Simulation summary

formula & symmetry & method & remark & degree of spin polarisation of a current flowing in the best direction [%] & max. AM spin splitting [eV] & avg. altermagnetic splitting ΔE$_{avg}$ [eV] \\
\hline
FeMoO4 & P2/c & r2SCAN+U & not an altermagnet & 0.00 & 0.00 & 0.000 \\
monoclinic ZrV$_2$O$_5$ & Cc & r2SCAN+U & not an altermagnet & 0.00 & 0.00 & 0.000 \\